DFT results

| compound | symmetry | system | theory | remark | result |
|---|---|---|---|---|---|
| monoclinic Sb2TeSe4 | C2/m | - | HSE06+D3(BJ) | - | calculated bandgap 0.9 eV |
| monoclinic V2WMoSi8 | P2/m | substitutional Ga impurity at the Si site (Ga_Si) (next to 1 Mo, 5 Si, 2 V and 2 W), site fraction 1/16 | DFT-HSE06 | doubtful: it includes the strain energy of another functional's geometry | substitutional energy 1.0 eV |
| trigonal Pt2Al3 | P-3m1 | substitutional In impurity at the Pt site (In_Pt), doped with 3.57% indium | DFT-r2SCAN | - | lattice parameter a 4.230 Å; length of lattice vector c 5.193 Å; doped-site bond distance d_avg, averaged over the 11 nearest neighbours 2.836 Å; change in average atomic volume 0.971 % |
| HfSnGeSiO8 | Imm2 | - | DFT-PBEsol | - | transverse elastic wave velocity in the polycrystal 3.820 km s⁻¹; elastic-constant Debye temperature TD 580.0 K |
| Y2ScZn | P4mm | (110) surface, 9.7 Å film | r²SCAN+SOC | doubtful: it includes the strain energy of another functional's geometry | surface energy σ 1.1 J/m² |
| tetragonal Cu3SiTe4 | I-42m | substitutional Co impurity at the Cu site (Co_Cu) (site 2 of 2), site fraction 1/12 | DFT-r2SCAN | - | DOS near EF (about ±0.4 eV) 0.391 states/eV per atom; spin polarisation in the vicinity of the Fermi level 5.14 %; net spin magnetisation per cell 2.467 Bohr magnetons; maximum local spin moment 2.192 Bohr magnetons |
| hexagonal TaCrAlC | P-6m2 | (11-20) surface, 7.4 Å slab | DFT-HSE06 | - | calculated bandgap 0.0 eV |
| NaH | Fm-3m | (001) surface, 11.9 Å film | HSE06@PBE | - | calculated minimum direct energy gap 4.875 eV |
| CaMgAu2 | R-3m | - | r²SCAN+SOC | - | DOS near EF (about ±0.2 eV) 0.447 states/eV per atom; average vF 7.264 10⁵ m/s |
| HfTe2 | P63mc | neutral Hf interstitial, 24-atom cell | HSE06+D3(BJ) | - | DOS near EF (about ±0.4 eV) 0.341 states/eV per atom |
| 1T-PdS2 | P-3m1 | - | r²SCAN+D3(BJ) | - | DOS near EF (about ±0.4 eV) 0.289 states/eV per atom |
| SrTlO2Br | P21/m | - | MACE-MPA-0 (machine-learned potential) | without LO-TO splitting | ω_max(Γ) 546 cm-1 |
| orthorhombic Mn3VCr3Ru | Pmmm | - | DFT-PBEsol | doubtful | average distance from Mn to its 8 nearest neighbors 2.475 Å |
| Cu3AgO4 | Pmmm | - | HISS | doubtful: a missing or small moment may come from starting with too little spin, or none | DOS near EF (about ±0.4 eV) 0.346 states/eV per atom |
| hexagonal MgCo6AsP3 | P-6m2 | substitutional Ir impurity at the Co site (Ir_Co) (4-fold site), site fraction 1/18 | DFT-r2SCAN | - | lattice parameter a 6.643 Å; length of lattice vector c 3.376 Å; doped-site bond distance d_avg, averaged over the 4 nearest neighbours 2.353 Å; change in average atomic volume 1.641 % |
| rhombohedral RbHoS2 | R-3m | - | DFT-PBEsol | not the ground state | maximum local spin moment 3.819 Bohr magnetons |
| HfGeSiN4 | Cm | Sn substituting for Hf (6-fold site), 1 in 4 | r²SCAN+rVV10 | doubtful: it includes the strain energy of another functional's geometry | substitutional energy 4.2 eV |
| tetragonal BaSc2As2 | I4/mmm | (100) surface, 4.4 Å slab | DFT-r2SCAN | - | CBM depth below vacuum 3.1 eV |
| double perovskite Ca2FeOsO6 | - | (010) surface, 8.3 Å slab | r²SCAN+rVV10 | doubtful: the run may have ended in a false, metastable or unconverged electronic or spin state | net spin moment 0.8 μB per atom |
| hexagonal FeCoSi | P-62m | - | DFT-r2SCAN | - | DOS near EF (about ±0.2 eV) 0.377 states/eV per atom; spin polarisation in the vicinity of the Fermi level -51.03 %; modulus of rigidity (Hill average) 101.3 GPa; Young's modulus (Voigt–Reuss–Hill average) 260.8 GPa; elastic stiffness coefficient c11 334.2 GPa; elastic stiffness coefficient c12 127.3 GPa |
| tetragonal HfTiZr6Pd4 | I4mm | - | DFT-HSE06 | - | formation enthalpy -0.5 eV atom⁻¹ |
| tetragonal Rh4Co5 | I4/mmm | - | PBEsol+DMFT | - | largest long-lived d-shell local moment in the paramagnetic state 1.035 Bohr magnetons; maximum short-time (τ = 0) d-shell moment 1.738 Bohr magnetons; QP mass enhancement 2.224 |
| rhombohedral Mg2Cd2S3Te | R3m | neutral missing Te atom (v_Te), supercell of 32 atoms | DFT-HSE06 | - | calculated widest DOS gap near the Fermi level EF 1.039 eV; calculated highest occupied to lowest unoccupied eigenvalue gap 1.039 eV |
| MgBrAt | C2/m | - | HSE06+D3(BJ) | - | calculated widest DOS gap near the Fermi level EF 3.604 eV; calculated highest occupied to lowest unoccupied eigenvalue gap 3.604 eV |